Simulation summary

Within HSE06 hybrid DFT, the (100) face of tetragonal NiV8 (I4/mmm) (film 4.3 angstroms in thickness) (remark: doubtful: it includes the strain energy of another functional's geometry) is found to have a surface formation energy of 3.13 J m-2.

The (100) face of tetragonal Ag2AlBO4 (I-4) (film 7.2 angstroms in thickness) was studied in HSE06 hybrid DFT, where its surface formation energy equals 1.34 J m-2.

Within revTPSS, the (100) face of monoclinic scandium(III) selenide (P21/m) (film 13.0 angstroms in thickness) (remark: doubtful: it includes the strain energy of another functional's geometry) is found to have a surface formation energy of 0.66 J m-2.

The (11-20) face of rhombohedral Hf2ScZr4 (R-3m) (film 7.9 angstroms in thickness) was studied in GGA-PBEsol, where its surface formation energy equals 1.80 J m-2.